Computed values

α-tellurium(IV) oxide(001) surface (P4₁2₁2) (9.3 Å film) was studied in PET-OMat-S (machine-learned potential), where its γ_surf equals 0.45 J/m2.
Within DFT-LDA, hexagonal titanium monosulphide(112̄0) surface (P6̄m2) (8.0 Å film) is found to have a γ_surf of 2.14 J/m2.
Within DFT (PBE), hcp caesium(0001) surface (17.6 Å film) is found to have a γ_surf of 0.06 J/m2.
Within DFT (PBE), the (0001) surface of Ag (R-3m) (14.0 Å film) (remark: doubtful: it includes the strain energy of another functional's geometry) is found to have a γ_surf of 0.71 J/m2. Measurements on Ag (Fm-3m) find a mean surface energy of 1.14 J/m².
pyrite palladium diselenide(010) surface (12.5 Å film) was studied in DFT (PBEsol), where its γ_surf equals 0.35 J/m2.
The (11-20) surface of Ca2NI (R-3m) (3.8 Å film) was studied in PET-OMat-S+D3(BJ) (machine-learned potential), where its γ_surf equals 0.58 J/m2.
tetragonal FeCu₃(110) surface (P4/mmm) (5.4 Å film) was studied in DFT-LDA (remark: doubtful: it includes the strain energy of another functional's geometry), where its γ_surf equals 2.55 J/m2.
orthorhombic Ag₃Al(100) surface (Pmmn) (4.6 Å film) was studied in r2SCAN meta-GGA, where its γ_surf equals 0.90 J/m2.